{"compound": "Ni21Zn2B6", "space_group": "Fm-3m", "method": "r²SCAN", "heat of formation [eV/atom]": -0.25}
{"compound": "PbFe2F8", "space_group": "I-42m", "method": "r2SCAN+U", "ab-plane effective electron mass [mₑ]": 43}
{"compound": "MoCr2Ni9", "space_group": "P4/mmm", "method": "r²SCAN", "Mo-site Vzz [×10²¹ V/m²]": 1.14, "EFG asymmetry parameter η at the Mo site": 0.00, "magnitude of e²qQ/h at the Mo site [MHz]": 0.608, "highest NQR transition frequency for Mo [MHz]": 0.183, "Cr-site Vzz [×10²¹ V/m²]": -0.50, "EFG asymmetry parameter η at the Cr site": 0.00}
{"compound": "orthorhombic ScCuSe2", "space_group": "Pnma", "method": "r²SCAN", "average electron effective mass [mₑ]": 0.94}
{"compound": "hexagonal Au2FeZr6", "space_group": "P-62m", "method": "r²SCAN", "worst-axis ρ0λ [×10⁻¹⁶ Ω m²]": 23.1, "degree of transport spin polarisation [%]": -9}
{"compound": "monoclinic Pt8CoMn2", "space_group": "C2/m", "method": "r²SCAN", "manganese 3d occupation number per atom": 5.5, "manganese 3d band centre (filled states only, Fermi level at zero) [eV]": -3.11, "cobalt 3d occupation number per atom": 7.5, "cobalt 3d band centre (filled states only, Fermi level at zero) [eV]": -2.90, "platinum 5d occupation number per atom": 9.0, "platinum 5d band centre (filled states only, Fermi level at zero) [eV]": -3.49}
{"compound": "rhombohedral NaAlNbP3O12", "space_group": "R3c", "method": "HSE06", "theoretical E_gap [eV]": 4.32}
{"compound": "tetragonal AlPt7Sr2As3", "space_group": "I-4m2", "method": "r²SCAN", "DOS(EF) (with SOC) [per eV per atom]": 0.33}